[hybrid DFT (HSE06)] MgO, Li_{Mg}–V_{O} pair, charge 0, spin 1/2, about C4v symmetry, nucleus: Mg with 5 O at 2.03 to 2.09 Å, with the most spin (remark: the isotropic part lacks core polarization): A_iso(²⁵Mg) = -16.2 MHz, axial component b of the ²⁵Mg hyperfine tensor (A_∥ = A_iso + 2b) = -1.76 MHz